Calculated properties

elementary step BH2OC(CH3)(CHC(CH3)(O))* → BHOC(CH3)(CHC(CH3)(O))* + H* over the Ru(0001) slab by rev-vdW-DF2 (remark: this method missed its lab check) -> activation barrier from the adsorbed reactant 0.04 eV, energy of the transition state relative to the gas-phase reactant -2.68 eV